UGeS [P4/nmm] | DFT-r2SCAN | average partial charge on uranium by Bader partitioning: 1.77 e | average partial charge on germanium by Bader partitioning: -0.54 e | average partial charge on sulfur by Bader partitioning: -1.23 e
HfK2NpO6 [Fm-3m] | r2SCAN+U | average partial charge on potassium by Bader partitioning: 0.85 e | average partial charge on neptunium by Bader partitioning: 2.86 e | average partial charge on hafnium by Bader partitioning: 2.72 e | average partial charge on oxygen by Bader partitioning: -1.21 e
clinopyroxene calcium magnesium metasilicate | DFT-r2SCAN | average partial charge on calcium by Bader partitioning: 1.63 e | average partial charge on magnesium by Bader partitioning: 1.77 e | average partial charge on silicon by Bader partitioning: 3.32 e | average partial charge on oxygen by Bader partitioning: -1.67 e
BiKP2S7 [P21/c] | r2SCAN+rVV10 | average partial charge on potassium by Bader partitioning: 0.85 e | average partial charge on bismuth by Bader partitioning: 1.48 e | average partial charge on phosphorus by Bader partitioning: 1.60 e | average partial charge on sulfur by Bader partitioning: -0.79 e
CoIn5Sm [P4/mmm] | DFT-r2SCAN | average partial charge on samarium by Bader partitioning: 1.27 e | average partial charge on cobalt by Bader partitioning: -0.49 e | average partial charge on indium by Bader partitioning: -0.16 e
Au2Mg6Pt [P-62m] | DFT-r2SCAN | average partial charge on magnesium by Bader partitioning: 1.53 e | average partial charge on platinum by Bader partitioning: -3.73 e | average partial charge on gold by Bader partitioning: -2.73 e
PS4Se3Y8 [R-3m] | DFT-r2SCAN | average partial charge on yttrium by Bader partitioning: 1.73 e | average partial charge on phosphorus by Bader partitioning: -2.14 e | average partial charge on selenium by Bader partitioning: -1.56 e | average partial charge on sulfur by Bader partitioning: -1.75 e
HfPtZr2 [Imm2] | DFT-r2SCAN | average partial charge on hafnium by Bader partitioning: 0.49 e | average partial charge on zirconium by Bader partitioning: 0.90 e | average partial charge on platinum by Bader partitioning: -2.28 e